Calculations on Mg12TeS11 in Cmmm with r2SCAN yield a mean atomic volume of 18.3 A^3/atom.